Computed values

| compound | space group | case | method | remark | result |
|---|---|---|---|---|---|
| tetragonal Cd₂HfZn₃ | P4/mmm | using the Mg₂HfZn₃ cell parameters | PET-OMAD-S (machine-learned potential) | without LO-TO splitting | highest Γ-point phonon frequency 169 cm⁻¹ |
| LaPdGa5 | P4/mmm | - | PET-OMAD-S (machine-learned potential) | - | G_Hill 39.45 GPa; VRH Young's modulus 101.4 GPa; elastic stiffness coefficient c11 141.9 GPa; elastic stiffness coefficient c12 31.07 GPa; elastic stiffness coefficient c13 56.78 GPa; elastic stiffness coefficient c33 136.3 GPa |
| Pd2AuSn2 | P3m1 | - | r²SCAN | - | lattice parameter along the a axis 4.469 angstrom; unit-cell parameter c 5.647 angstrom; volumetric mass density 11.01 g/cc; mean nearest-neighbour (NN) spacing 2.703 angstrom |
| tetragonal Co₄Ni₄AsP₃ | I4mm | at 10 GPa | r²SCAN | - | average volume per atom 10.8 Å³ per atom |
| trigonal Sn₂Ge₅Si | P3m1 | - | r²SCAN | - | E_form 0.08 eV/atom |
| orthorhombic CdBiP | I2₁2₁2₁ | - | vdW-DF3-opt1 | - | density of states within about 0.2 eV of the Fermi energy 0.044 states/eV per atom |
| Cu3Au-type Pt₃Sn | - | biaxially strained by +1% in the (111) plane, cell otherwise fixed | HSE | - | density of states within about 0.2 eV of the Fermi energy 0.234 states/eV per atom; average vF 3.501 10⁵ m/s; energy relative to the unstrained structure 4.852 meV per atom; half-trace of the in-plane stress tensor (compression negative) 4.670 GPa |
| orthorhombic Gd₂Mn₂Si₅Ge | Amm2 | - | HSE03 | doubtful | average volume per atom 17.8 Å³ per atom |
| rhombohedral Y₂InO | R3̄m | - | DFT-LDA | - | density of states within about 0.2 eV of the Fermi energy 0.370 states/eV per atom; average vF 4.831 10⁵ m/s |
| orthorhombic PbCd₂Se₃ | Imm2 | - | PET-OMAD-S (machine-learned potential) | - | average volume per atom 31.3 Å³ per atom |
| tetragonal InGa₂AlSb₄ | I4̄ | - | DFT-LDA | - | E_form -0.15 eV/atom |
| Cr3Si-type Mo₃Sn | - | - | GGA-PBEsol | - | lowest Γ-point phonon frequency excluding acoustic modes (imaginary reported as negative) 105.5 cm⁻¹ |
| tetragonal MgHgTe₂ | P4̄m2 | - | B3LYP+SOC | - | lowest Γ-point phonon frequency excluding acoustic modes (imaginary reported as negative) 36.61 cm⁻¹ |
| rhombohedral BaCuSi₂ | R3̄m | - | HSE | - | calculated band gap 0.00 eV |
| orthorhombic W₂Co₃Al | Cmmm | biaxially strained by -3.6% in the (001) plane, cell otherwise fixed | r2SCAN+SOC | - | density of states within about 0.2 eV of the Fermi energy 0.692 states/eV per atom; energy relative to the unstrained structure 67.02 meV per atom; half-trace of the in-plane stress tensor (compression negative) -26.29 GPa |
| trigonal HfTiSi₂C₄ | P3m1 | - | HSE | - | average volume per atom 12.3 Å³ per atom |